First-principles data

formula & system & theory & remark & result \\
\hline
H-covered Si(001)-2×1, strained by −1.5% in its plane & neutral C atom on Si's site, 2.29 nm² cell & HSE06-D3(BJ)//r2SCAN+rVV10 & r2SCAN+rVV10 missed its lab check & segregation energy from the ninth to the top atomic layer, negative if favourable -0.92 eV; segregation energy to the 2nd atomic layer from the 9th (negative = energetically favored) -0.54 eV; E(layer 3, between dimer rows) − E(layer 9) 0.37 eV; segregation energy to the 3rd atomic layer from the 9th, under a dimer row (negative = energetically favored) -0.60 eV; fourth-layer segregation energy between the dimer rows, referenced to the ninth layer, negative if favourable 0.27 eV; segregation energy from the ninth to the fourth atomic layer (under a dimer row), negative if favourable -0.45 eV \\
H/Si(001)-(2×1) surface & neutral Sn atom on Si's site, slab area 2.36 nm² per cell & RPBE//r2SCAN+rVV10 & r2SCAN+rVV10 missed its lab check & segregation energy from the ninth atomic layer to the top atomic layer (negative if favourable) -0.21 eV; segregation energy from the ninth atomic layer to the second atomic layer (negative if favourable) -0.22 eV; segregation energy from the ninth atomic layer to the third atomic layer (between the dimer rows) (negative if favourable) -0.31 eV; segregation energy from the ninth atomic layer to the third atomic layer (under a dimer row) (negative if favourable) 0.05 eV; segregation energy from the ninth atomic layer to the fourth atomic layer (between the dimer rows) (negative if favourable) -0.23 eV; segregation energy from the ninth atomic layer to the fourth atomic layer (under a dimer row) (negative if favourable) 0.13 eV \\
clean Si(001)-2×1 & neutral As atom on Si's site, 2.36 nm² cell & HSE06-D3(BJ)//r2SCAN+rVV10 & r2SCAN+rVV10 missed its lab check; its electronic state is in doubt & segregation energy from the ninth to the top atomic layer, negative if favourable -1.31 eV; segregation energy to the 2nd atomic layer from the 9th (negative = energetically favored) -0.36 eV; E(layer 3, between dimer rows) − E(layer 9) -0.08 eV; segregation energy to the 3rd atomic layer from the 9th, under a dimer row (negative = energetically favored) -0.34 eV; fourth-layer segregation energy between the dimer rows, referenced to the ninth layer, negative if favourable -0.13 eV; segregation energy from the ninth to the fourth atomic layer (under a dimer row), negative if favourable -0.44 eV \\
H-passivated Si(001)-(2×1) & neutral S atom on Si's site, periodic surface cell, 2.36 nm² & RPBE//r2SCAN+rVV10 & r2SCAN+rVV10 missed its lab check; includes a rearrangement of the surface & segregation energy from the ninth to the top atomic layer, negative if favourable -0.48 eV; segregation energy to the 3rd atomic layer from the 9th, under a dimer row (negative = energetically favored) -0.37 eV \\
H-covered Si(001)-2×1, strained by −3.0% in its plane & neutral P atom on Si's site, 2.22 nm² cell & HSE06-D3(BJ)//r2SCAN+rVV10 & r2SCAN+rVV10 missed its lab check; its electronic state is in doubt & segregation energy from the ninth to the top atomic layer, negative if favourable 0.29 eV; segregation energy to the 2nd atomic layer from the 9th (negative = energetically favored) 0.00 eV; E(layer 3, between dimer rows) − E(layer 9) 0.29 eV; segregation energy to the 3rd atomic layer from the 9th, under a dimer row (negative = energetically favored) -0.11 eV; fourth-layer segregation energy between the dimer rows, referenced to the ninth layer, negative if favourable 0.18 eV; segregation energy from the ninth to the fourth atomic layer (under a dimer row), negative if favourable -0.09 eV \\
bare germanium (001) wafer surface, 2×1 reconstructed & neutral As atom on Ge's site, periodic surface cell, 1.28 nm² & r2SCAN+rVV10 & this method missed its lab check & segregation energy from the ninth to the top atomic layer, negative if favourable -0.99 eV; segregation energy to the 2nd atomic layer from the 9th (negative = energetically favored) -0.55 eV; E(layer 3, between dimer rows) − E(layer 9) -0.21 eV; segregation energy to the 3rd atomic layer from the 9th, under a dimer row (negative = energetically favored) -0.51 eV; fourth-layer segregation energy between the dimer rows, referenced to the ninth layer, negative if favourable -0.22 eV; segregation energy from the ninth to the fourth atomic layer (under a dimer row), negative if favourable -0.45 eV \\
Cl-passivated Si(001)-(2×1) & neutral N atom on Si's site, periodic surface cell, 2.36 nm² & RPBE//r2SCAN+rVV10 & r2SCAN+rVV10 missed its lab check; includes a rearrangement of the surface; the dopant has lost some of that site's bonds & segregation energy from the ninth to the top atomic layer, negative if favourable -0.61 eV; segregation energy to the 2nd atomic layer from the 9th (negative = energetically favored) -0.74 eV \\
H/Si(001)-(2×1) surface & neutral Pb atom on Si's site, slab area 2.36 nm² per cell & HSE06-D3(BJ)//r2SCAN+rVV10 & r2SCAN+rVV10 missed its lab check & segregation energy from the ninth atomic layer to the top atomic layer (negative if favourable) -0.03 eV; segregation energy from the ninth atomic layer to the second atomic layer (negative if favourable) -0.19 eV; segregation energy from the ninth atomic layer to the third atomic layer (between the dimer rows) (negative if favourable) -0.30 eV; segregation energy from the ninth atomic layer to the third atomic layer (under a dimer row) (negative if favourable) 0.14 eV; segregation energy from the ninth atomic layer to the fourth atomic layer (between the dimer rows) (negative if favourable) -0.23 eV; segregation energy from the ninth atomic layer to the fourth atomic layer (under a dimer row) (negative if favourable) 0.21 eV \\
bare germanium (001) wafer surface, 2×1 reconstructed & neutral Ga atom on Ge's site, periodic surface cell, 1.28 nm² & r2SCAN+rVV10 & this method missed its lab check; may include the trapping of the dopant's carrier & segregation energy from the ninth to the top atomic layer, negative if favourable -0.32 eV; segregation energy to the 2nd atomic layer from the 9th (negative = energetically favored) 0.10 eV; E(layer 3, between dimer rows) − E(layer 9) -0.10 eV; segregation energy to the 3rd atomic layer from the 9th, under a dimer row (negative = energetically favored) -0.01 eV; fourth-layer segregation energy between the dimer rows, referenced to the ninth layer, negative if favourable -0.05 eV; segregation energy from the ninth to the fourth atomic layer (under a dimer row), negative if favourable 0.06 eV \\
Cl-passivated Si(001)-(2×1) & neutral Ge atom on Si's site, periodic surface cell, 2.36 nm² & RPBE//r2SCAN+rVV10 & r2SCAN+rVV10 missed its lab check & segregation energy from the ninth to the top atomic layer, negative if favourable 0.26 eV; segregation energy to the 2nd atomic layer from the 9th (negative = energetically favored) -0.03 eV; E(layer 3, between dimer rows) − E(layer 9) -0.03 eV; segregation energy to the 3rd atomic layer from the 9th, under a dimer row (negative = energetically favored) 0.02 eV; fourth-layer segregation energy between the dimer rows, referenced to the ninth layer, negative if favourable -0.04 eV; segregation energy from the ninth to the fourth atomic layer (under a dimer row), negative if favourable 0.04 eV \\
H/Si(001)-(2×1) with ε∥ = +3.0% & neutral Al atom on Si's site, periodic surface cell, 2.51 nm² & r2SCAN+rVV10 & this method missed its lab check & segregation energy from the ninth to the top atomic layer, negative if favourable 0.17 eV; segregation energy to the 2nd atomic layer from the 9th (negative = energetically favored) 0.03 eV; E(layer 3, between dimer rows) − E(layer 9) -0.24 eV; segregation energy to the 3rd atomic layer from the 9th, under a dimer row (negative = energetically favored) 0.23 eV; fourth-layer segregation energy between the dimer rows, referenced to the ninth layer, negative if favourable -0.12 eV; segregation energy from the ninth to the fourth atomic layer (under a dimer row), negative if favourable 0.18 eV \\
bare germanium (001) wafer surface, 2×1 reconstructed & neutral Sn atom on Ge's site, periodic surface cell, 1.28 nm² & RPBE//r2SCAN+rVV10 & r2SCAN+rVV10 missed its lab check & segregation energy from the ninth to the top atomic layer, negative if favourable -0.51 eV; segregation energy to the 2nd atomic layer from the 9th (negative = energetically favored) -0.21 eV; E(layer 3, between dimer rows) − E(layer 9) -0.20 eV; fourth-layer segregation energy between the dimer rows, referenced to the ninth layer, negative if favourable -0.12 eV; segregation energy from the ninth to the fourth atomic layer (under a dimer row), negative if favourable 0.02 eV; ΔE(9→6), negative when favorable -0.03 eV \\
bare silicon (001) wafer surface, 2×1 reconstructed & neutral In atom on Si's site, periodic surface cell, 2.36 nm² & r2SCAN+rVV10 & this method missed its lab check; may include the trapping of the dopant's carrier & segregation energy from the ninth to the top atomic layer, negative if favourable -1.74 eV; segregation energy to the 2nd atomic layer from the 9th (negative = energetically favored) -1.02 eV; E(layer 3, between dimer rows) − E(layer 9) -0.62 eV; segregation energy to the 3rd atomic layer from the 9th, under a dimer row (negative = energetically favored) -1.04 eV; fourth-layer segregation energy between the dimer rows, referenced to the ninth layer, negative if favourable -0.44 eV; ΔE(9→6), negative when favorable -0.11 eV \\
H-saturated Si(001)-(2×1) with in-plane strain ε_xx = ε_yy = −1.5% & neutral Sb atom on Si's site, slab area 2.29 nm² per cell & HSE06-D3(BJ)//r2SCAN+rVV10 & r2SCAN+rVV10 missed its lab check; a state is metallic, and so sensitive to the k-mesh; its electronic state is in doubt & segregation energy from the ninth atomic layer to the top atomic layer (negative if favourable) 0.44 eV; segregation energy from the ninth atomic layer to the second atomic layer (negative if favourable) 0.06 eV; segregation energy from the ninth atomic layer to the third atomic layer (between the dimer rows) (negative if favourable) 0.03 eV; segregation energy from the ninth atomic layer to the third atomic layer (under a dimer row) (negative if favourable) 0.13 eV; segregation energy from the ninth atomic layer to the fourth atomic layer (between the dimer rows) (negative if favourable) -0.04 eV; segregation energy from the ninth atomic layer to the fourth atomic layer (under a dimer row) (negative if favourable) 0.15 eV \\
Cl-passivated Si(001)-(2×1) & neutral Ga atom on Si's site, periodic surface cell, 2.36 nm² & r2SCAN+rVV10 & this method missed its lab check & segregation energy from the ninth to the top atomic layer, negative if favourable -0.07 eV; segregation energy to the 2nd atomic layer from the 9th (negative = energetically favored) 0.04 eV; E(layer 3, between dimer rows) − E(layer 9) -0.13 eV; segregation energy to the 3rd atomic layer from the 9th, under a dimer row (negative = energetically favored) 0.11 eV; fourth-layer segregation energy between the dimer rows, referenced to the ninth layer, negative if favourable -0.08 eV; segregation energy from the ninth to the fourth atomic layer (under a dimer row), negative if favourable 0.09 eV \\
H/Si(001)-(2×1) surface & neutral Bi atom on Si's site, slab area 2.36 nm² per cell & HSE06-D3(BJ)//r2SCAN+rVV10 & r2SCAN+rVV10 missed its lab check; its electronic state is in doubt; the dopant has lost some of that site's bonds & segregation energy from the ninth atomic layer to the top atomic layer (negative if favourable) -0.19 eV \\
H-passivated Ge(001)-(2×1) & neutral P atom on Ge's site, periodic surface cell, 1.28 nm² & rev-vdW-DF2//r2SCAN+rVV10 & r2SCAN+rVV10 missed its lab check & segregation energy from the ninth to the top atomic layer, negative if favourable -0.21 eV; segregation energy to the 2nd atomic layer from the 9th (negative = energetically favored) -0.21 eV; E(layer 3, between dimer rows) − E(layer 9) 0.11 eV; segregation energy to the 3rd atomic layer from the 9th, under a dimer row (negative = energetically favored) -0.26 eV; fourth-layer segregation energy between the dimer rows, referenced to the ninth layer, negative if favourable 0.03 eV; segregation energy from the ninth to the fourth atomic layer (under a dimer row), negative if favourable -0.16 eV \\